Simulation summary

Compound  Symmetry  Case  Functional  Remark  Result
ordered Hf₀.₅Zr₀.₅O₂  Pc  tungsten-on-hafnium substitution neighboring an aluminum-on-zirconium substitution, chemically ordered alloy, most stable configuration at every charge state  HSE06  it may have changed its form; not checked against measurements  formation energy change ΔE_form at the VBM for defect charge +1 and a +1.5% hydrostatic change in cell volume 100 meV; change in defect formation energy at +2% biaxial strain in the (001) plane for charge state +1, with the Fermi level at the VBM -77 meV
diamond-cubic germanium  Fd-3m  substitutional nitrogen atom neighboring a substitutional carbon atom, most stable configuration of each charge state  HSE06  a charge isn't stable at this strain  formation energy change ΔE_form at the VBM for defect charge -1 and a +1.5% hydrostatic change in cell volume 249 meV; formation energy relative to the unstrained crystal at +2% biaxial strain in the (001) plane, most stable orientation, defect charge -1, Fermi energy at the valence band edge 222 meV